B3 ZnO | PBE | enthalpy of formation -1.4 eV atom⁻¹; vs lab value: ZnO (zincite, P63mc): formation enthalpy = -348.3 kJ/mol (298 K)
cubic TaSi3Ge4 (space group No. 215) | PBE | enthalpy of formation 0.4 eV atom⁻¹
Zn5SSe3Te (space group Imm2) | r2SCAN+rVV10 | enthalpy of formation -0.8 eV atom⁻¹
monoclinic NaNiS2 (space group No. 15) | PBEsol | enthalpy of formation -0.5 eV atom⁻¹